{"formula": "a free-standing (011) film of 8 cation layers cut from polar orthorhombic (Pca21) HfO2", "case": "polar axis c, at -1.5% biaxial strain, bare, faces named by its polarization as cut", "xc": "r2SCAN+rVV10", "remark": "not checked against measurements; the film left that phase as it relaxed, and what it became depends on the search", "interlayer spacing between cation layers 1 and 2 (numbered from the positively polarized surface) [Å]": 1.176, "interlayer spacing between cation layers 2 and 3 (numbered from the positively polarized surface) [Å]": 2.492, "interlayer spacing between cation layers 3 and 4 (numbered from the positively polarized surface) [Å]": 1.311, "interlayer spacing between cation layers 4 and 5 (numbered from the positively polarized surface) [Å]": 2.402, "interlayer spacing between cation layers 5 and 6 (numbered from the positively polarized surface) [Å]": 1.311, "interlayer spacing between cation layers 6 and 7 (numbered from the positively polarized surface) [Å]": 2.492}
{"formula": "a-Al2O3 (7.2 OH/nm²)", "case": "reaction O-H* + MoO2Cl2 → O-MoO2Cl* + HCl at a full inhibitor layer of butylphosphonic acid (bound by BuPO3H2 + OH* → PC4H10O3* + H2O; 5.4 per nm²), lateral cell area: 1.11 nm²", "xc": "r2SCAN+rVV10", "remark": "not checked against measurements; from a constrained structure, not a true saddle; one patch of a glass that a learned potential made; the reference layer relaxed to a lower form; the slab has a lower form", "apparent barrier (transition state vs. separated reactants) [eV]": 5.07, "activation barrier relative to the adsorbed state [eV]": 5.51}
{"formula": "c-CH(SiH3)CHCHCHCH on NiSi(111) with mixed Ni/Si termination", "xc": "optB88-vdW//rev-vdW-DF2", "remark": "the same calculation in rev-vdW-DF2 missed its lab check", "adsorption energy, with more negative values meaning stronger binding [eV]": -1.74, "formation energy referenced to gas-phase SiH4, CH4 and H2 [eV]": 4.22}
{"formula": "clean TiN (100) facet", "case": "reaction [C4H9O3P]H* + MoO2Cl2 → [C4H9O3P]MoO2Cl* + HCl at a full inhibitor layer of butylphosphonic acid (bound by BuPO3H2 → PC4H10O3* + ½ H2; 5.6 per nm²), less one molecule per cell,, lateral cell area: 1.78 nm²", "xc": "r2SCAN+rVV10", "remark": "not checked against measurements; the top may be a constrained point on the way into the layer", "apparent barrier (transition state vs. separated reactants) [eV]": -0.18}
{"formula": "a-In-Ga-O (cation ratio In:Ga = 1:5)", "case": "O atom (bonded to 1 In and 2 Ga; 2.70 Å from the defect) at interstitial H (charge -1; as a hydroxyl; nearest metals Ga at 2.6 Å, Ga at 2.6 Å, Ga at 2.7 Å, Ga at 2.8 Å and Ga at 2.8 Å)", "xc": "r2SCAN meta-GGA", "remark": "such values missed their lab check; a learned potential made the glass; metals trap two of the electrons, and in HSE06 such forms are almost never as stable as charge +1; includes a lasting rearrangement of the glass", "¹⁷O QCC (C_Q) [MHz]": 7.01, "electric-field-gradient (EFG) asymmetry η": 0.19}
{"formula": "O at the coincidence-type interphase boundary between (111)-oriented Cu and (0001)-oriented, Ta-terminated trigonal Ta2N", "case": "interfacial solute density of one atom per 0.72 nm², 13:9 surface cells in coincidence at 13.9°, Ta2N side strained by -1.2% and -1.2%", "xc": "r2SCAN meta-GGA", "remark": "this method missed its lab check; an idealized interface, with no sites tried inside the Ta2N; the conductor would break within itself first", "ΔW_sep per solute atom (Rice-Wang), solute on the Ta2N fracture surface, negative for embrittlement [eV]": -2.75, "W_sep(segregated) − W_sep(clean) per unit area, solute on the Ta2N fracture surface [J m⁻²]": -0.61}
{"formula": "gallium nitride", "case": "interstitial Mo atom (Mo_{i}), spin magnetic moments of 2 and 1 μB in charge states +2 and +1, respectively", "xc": "DD-r2SCAN", "(+1/+2) double donor level above the valence band [eV]": 2.69, "(+1/+2) double donor level below the conduction band [eV]": 1.00}
{"formula": "amorphous InGaZnO4 of low density (5.53 g/cm³)", "case": "O atom (neighbours Zn at 1.91 Å (which has 4 O), In at 2.04 Å (4 O), In at 2.09 Å (4 O); 1.81 Å from the defect) at an O vacancy (charge +1; the missing O was bonded to 3 In and 1 Zn; nearest metals In at 1.9 Å, Zn at 2.2 Å, In at 2.5 Å, In at 2.8 Å and In at 2.9 Å)", "xc": "LAK on r2SCAN geometries", "remark": "a learned potential made the glass; this form is never the stable one in HSE06", "s-like net spin within the atom's PAW radius [electrons]": 0.009, "p spin population ρp inside the atom's PAW sphere [electrons]": 0.049}
{"formula": "nitrogen incorporated in place of oxygen in an amorphous oxide of In, Ga and Zn in the atomic ratio 2:3:1", "case": "oxygen site, original nearest neighbors: Ga 1.87 Å, In 2.12 Å, In 2.14 Å", "xc": "HISS", "remark": "a learned potential made the glass; not checked against measurements, and a related check on crystals missed; a single hole may be bound too weakly; one site in one model", "(0/+1) donor level below the conduction band [eV]": 1.28, "(-1/0) acceptor level below the conduction band [eV]": 0.98, "(0/+1) donor level above the valence band [eV]": 2.36, "(-1/0) acceptor level above the valence band [eV]": 2.66}
{"formula": "dissociative electron attachment to gas-phase HfClBr2 yielding HfBr2⁻ + Cl", "xc": "B2GP-PLYP-D3(BJ)//ωB97X-D3(BJ)", "remark": "not checked against measurements", "thermochemical reaction threshold ΔE(0 K) [eV]": 3.77}
{"formula": "amorphous InGaZnO_x (In/Ga/Zn molar ratio 2/1/1)", "case": "In atom (bonded to 5 O; 2.50 Å from the defect) at interstitial H (charge -1; as H on metal; nearest metals Zn at 1.7 Å, Zn at 1.7 Å, In at 2.5 Å, Ga at 3.0 Å and Zn at 3.2 Å)", "xc": "LAK on r2SCAN geometries", "remark": "such values missed their lab check, which had only other elements; a learned potential made the glass; usually not the lowest form at this charge", "C_Q (e²qQ/h) of ¹¹⁵In [MHz]": 158}
{"formula": "gaseous HfF4(AsH3)", "case": "name: (arsine)tetrafluorohafnium", "xc": "ωB97M-V//ωB97X-D3(BJ)", "As 4p character of the orbital vacated on vertical ionization [%]": 58, "F 2p character of the orbital vacated on vertical ionization [%]": 17, "H 1s character of the orbital vacated on vertical ionization [%]": 10, "As 4s character of the orbital vacated on vertical ionization [%]": 10, "RMS radius of the orbital vacated by vertical ionization [Å]": 1.9}
{"formula": "hydroxylated anatase TiO2(001) (4.7 terminal OH per nm²) with adsorbed CHF3", "case": "molecular adsorbate, areal density 0.78 nm⁻²", "xc": "rev-vdW-DF2//r2SCAN+rVV10", "remark": "not checked against measurements; the real surface's reconstruction is left out", "Ead (negative values indicate attraction to the surface) [eV]": -0.26}
{"formula": "Y–Ti co-doped polar o-phase Hf0.5Zr0.5O2 (Pca2_1) with Y on 6.25% and Ti on 3.12% of cation sites, compensated by vacancies on 1.56% of O sites", "case": "zero pressure, one Zr15Hf14Y2TiO63 SQS", "xc": "r2SCAN+rVV10", "remark": "not checked against measurements", "average high-frequency dielectric constant ε∞": 4.87}
{"formula": "the gas-phase ligand exchange Si(CH3)3(N(CH3)2) + AlH3 → SiH(CH3)3 + AlH2(N(CH3)2)", "xc": "PBE0-D3(BJ)//ωB97X-D3(BJ)", "remark": "not checked against measurements", "activation enthalpy ΔH‡ at 298 K for the singlet pathway from isolated reactants [kJ mol⁻¹]": -25.3}
{"formula": "freestanding Hf0.5Zr0.5O2 membrane with (-111) faces and 3 cation layers, derived from the monoclinic P21/c polymorph", "case": "alternately stacked Hf and Zr planes, 2 F replacing one O at a coverage of 4 substitution(s) per 44 Å² cell on each face", "xc": "r2SCAN+rVV10", "remark": "not checked against measurements", "interlayer spacing between cation layers 1 and 2 (numbered from the surface, averaged over both faces) [Å]": 3.319}
{"formula": "CH3C(CH3)CH3* on Ru(0001)", "xc": "rev-vdW-DF2", "minimum adsorbate–surface C–Ru distance [Å]": 2.17, "longest C-C bond length in the adsorbate [Å]": 1.53}
{"formula": "reaction Cu(hfac)2* → Cu(CF3C(O)CC(CF3)O)(hfac)* + H* on Al-terminated θ-CuAl2(001) precovered with 21.9 Cu per nm²", "case": "1.83 nm² cell, hfac: hexafluoroacetylacetonate", "xc": "rev-vdW-DF2", "remark": "this method missed its lab check on clean surfaces' barriers; the surface itself rearranges; the layer rearranges into a lower form than its reference; it may split as it lands; counts from the reactant's rearranged layer; the layer is metastable", "energy barrier for the surface reaction from the adsorbed initial state [eV]": 1.50}
{"formula": "porous carbon-doped oxide (SiCOH) with a methyl-to-silicon ratio of 2:3 (Si27C18O45H54 supercell)", "case": "one HF molecule, at rest in the lowest-energy site of one cell, centered 2.54 Å from the nearest atom of the pristine glass, shortest contact H–O 1.69 Å", "xc": "r2SCAN+rVV10", "remark": "the glass is a bond-switching model", "net Bader charge on the molecule [e]": -0.04, "bond distance within the molecule [Å]": 0.952, "largest single-atom displacement of the glass network [Å]": 1.83, "strain energy of the glass network [eV]": 0.06}
{"formula": "gas-phase reaction Hf(OMe)4(NH2Me) → Hf(OMe)4 + MeNH2", "xc": "CCSD(T)//PBE0-D3(BJ)", "remark": "not checked against measurements", "bond dissociation enthalpy at 298 K [kJ mol⁻¹]": 70.6}
{"formula": "diamond cubic Si", "sg": "Fd-3m", "case": "interstitial Zn, charge +1, spin 1/2, about Td symmetry, nucleus: Si with 4 Si at 2.35 to 2.36 Å, 4.54 Å from the atom with the most spin, mean of 12 alike", "xc": "PBEsol on HSE06 geometries", "remark": "probably depends on the cell's size; the isotropic part lacks core polarization", "Fermi-contact hyperfine coupling a for silicon-29 [MHz]": -1.96, "anisotropic part b of the silicon-29 hyperfine interaction (where A∥ = a + 2b) [MHz]": -0.84}
{"formula": "interstitial O in amorphous In-Ga-Zn oxide (In:Ga:Zn = 5:1:3)", "case": "at a site where it rests at charge 0 as a peroxide ion, with O bonded to Ga at 2.03 Å, Zn at 2.14 Å, In at 2.37 Å, and O bonded to Zn at 2.13 Å, Zn at 2.21 Å, In at 2.31 Å, Fermi level at the conduction band minimum, against ½O2", "xc": "HSE06 (relaxed in HSE06)", "remark": "a learned potential made the glass; not checked against measurements, and a related check on crystals missed; one site in one model", "E_form, charge state 0 [eV]": 0.64, "E_form, charge state -1 [eV]": 0.26, "E_form, charge state -2 [eV]": -0.69}
{"formula": "Hdmap adsorbed on Ni-terminated δ-Ni2Si(100) (axes b < a < c)", "case": "Hdmap: 1-dimethylamino-2-propanol", "xc": "RPBE//rev-vdW-DF2", "remark": "the same calculation in rev-vdW-DF2 missed its lab check", "adsorption energy, with more negative values meaning stronger binding [eV]": -0.41, "formation energy ΔEf with respect to gaseous CH4, H2O, NH3 and H2 [eV]": 5.22}
{"formula": "α-cristobalite SiO2(101) with 4.9 single silanols per nm²", "case": "F atom (in F4HOW; bonded to W; one of 4 alike) of the adsorbed product of the step O-WF5* + H2O → O-WF4(OH)* + HF (earlier: WF6 binds at O-H and loses F as HF), coverage 0.61 per nm²", "xc": "HSE06 ΔSCF on r2SCAN+rVV10 geometries", "remark": "its lab check passed, but had no case like this; the product may have lower forms; less sure, as electrons probably drifted into a level that the hole pulls down", "F 1s XPS peak position on a binding-energy scale zeroed at the adsorbate-free surface's vacuum level and calibrated with one measured line [eV]": 691.37}
{"formula": "a-Ta2O5 (4.7 OH/nm²)", "case": "reaction MoCl5 → MoCl4* + Cl* at a full inhibitor layer of (dimethylamino)trimethylsilane (bound by SiMe3(NMe2) + H* → SiC3H9* + C2H7N; 3.9 per nm²), lateral cell area: 1.27 nm²", "xc": "optB88-vdW//r2SCAN+rVV10", "remark": "not checked against measurements; from a constrained structure, not a true saddle; includes a rearrangement of the surface; one patch of a glass that a learned potential made; the slab has a lower form", "apparent barrier (transition state vs. separated reactants) [eV]": 2.58, "activation barrier relative to the adsorbed state [eV]": 3.29}
{"formula": "Pt(111) without adsorbates", "case": "one impact of a neutral 14.3 eV Xe atom, 45° off-normal incidence, aimed along a line 1.69 Å from one top-layer Pt atom and 0.41 Å from another, substrate temperature 0 K", "xc": "r2SCAN molecular dynamics", "remark": "not checked against measurements; one trajectory, not a mean", "number of target bonds broken and not re-formed": 0.00}
{"formula": "gaseous TaF5(NHMe2)", "case": "name: (dimethylamine)pentafluorotantalum", "xc": "ωB97M-V//ωB97X-D3(BJ)", "remark": "not checked against measurements", "first vertical ionization energy [eV]": 11.84, "IP_ad (cation is a complex of weakly interacting fragments) [eV]": 9.27, "electron affinity E(optimized neutral) − E(optimized anion) [eV]": 0.48, "vertical detachment energy of the anion [eV]": 1.24}
{"formula": "β-gallium(III) oxide", "case": "F–vacancy defect pair (FO–VGa), charge -2, on the Ga site with 4 O at 1.84 to 1.87 Å, the Ga site with 4 O at 1.84 to 1.87 Å, the Ga site with 4 O at 1.84 to 1.87 Å and the O site with 3 Ga at 1.84 to 1.94 Å", "xc": "r2SCAN meta-GGA", "remark": "such values missed their lab check", "O 1s ΔBE (initial state, defective minus perfect crystal, 2-atom average at 4.0 Å from the defect center) [eV]": -1.15, "O 1s initial-state CLS (binding-energy scale, perfect-crystal reference) of one atom at a distance of 5.6 Å from the defect centre [eV]": -1.91}
{"formula": "germanium", "case": "S at a substitutional site (SGe), charge state +1, 1 unpaired electron, free-carrier scattering neglected, defect concentration 1 × 10²⁰ cm⁻³", "xc": "HSE06 (partly with r2SCAN force constants) + T-matrix and Boltzmann transport", "remark": "the same calculation in r2SCAN missed its lab check on dopants that give free carriers; leaves out scattering by the defect's spin or reorientation; from a small supercell, whose images affect the defect strongly", "κ_lat at 300 K with the defects modeled as pure mass disorder [W/mK]": 60.9, "lattice thermal conductivity at 300 K with defect scattering from force-constant changes only [W/mK]": 32.0}
{"formula": "costibite cobalt antimony sulfide", "sg": "#31", "case": "relaxed using the r2SCAN functional, a the shortest axis and c the longest", "xc": "r2SCAN+SOC", "remark": "its Fermi surface is small, so slight doping could change this greatly; it has a gap, or nearly one, in some functional, so may be no metal", "Sharvin conductance per unit area through the (001) plane [×10¹⁵ S/m²]": 0.0133, "Sharvin conductance per unit area through the (100) plane [×10¹⁵ S/m²]": 0.0161, "Sharvin conductance per unit area through the (010) plane [×10¹⁵ S/m²]": 0.0118, "Sharvin conductance per unit area through the (110) plane [×10¹⁵ S/m²]": 0.0151, "Sharvin conductance per unit area through the (101) plane [×10¹⁵ S/m²]": 0.0155, "Sharvin conductance per unit area through the (011) plane [×10¹⁵ S/m²]": 0.0127}
{"formula": "SiH3* on Cu(111)", "case": "simulation cell of 0.9 nm² in the surface plane", "xc": "r2SCAN+rVV10//rev-vdW-DF2", "E_f per adsorbate at 7.8 nm⁻² (average, referenced to SiH4(g) and H2(g)) [eV]": -0.51}
{"formula": "an extra W atom in amorphous Ru50Zr50", "case": "relaxed from the largest voids, mean over sites", "xc": "RPBE on r2SCAN geometries", "remark": "the same calculation in r2SCAN missed its lab check; a learned potential made the glass; other atoms move most in some hops; single hops understate the barrier to diffusion", "min Em (single hop) [eV]": 0.93}